TlCdInBr₆(11-20) surface in #149, film 14.0 angstroms in thickness
functional: DFT (PBEsol)
ionization energy: 6.90 eV

GdCuOSe(100) surface in #129, film 5.8 angstroms in thickness
functional: DFT (r2SCAN)
ionization energy: 3.43 eV